Computed values

Q: What does HSE give for a N-on-Ga antisite defect in wurtzite gallium nitride (charge +1, spin 1/2, about C3v symmetry, nucleus: Ga with 4 N at 1.95 to 1.97 Å, 5.57 Å from the atom with the most spin) (remark: the isotropic part lacks core polarization)?
A: The ⁶⁹Ga isotropic hyperfine coupling is -3.18 MHz and the b(⁶⁹Ga) (axial hf term, A∥ = a + 2b) is 0.19 MHz.

Task: estimate the PBEsol on HSE06 geometries result for a Cr-for-Ga substitution in beta-gallium oxide (charge +2, spin 1/2, on the Ga site with 4 O at a mean 1.84 Å, about Cs symmetry, nucleus: Ga with 6 O at 1.91 to 2.14 Å, 3.4 Å from the atom with the most spin, mean of 2 alike) (remark: the isotropic part lacks core polarization).
Answer: ⁶⁹Ga isotropic hyperfine coupling 7.87 MHz and b(⁶⁹Ga) (axial hf term, A∥ = a + 2b) 0.47 MHz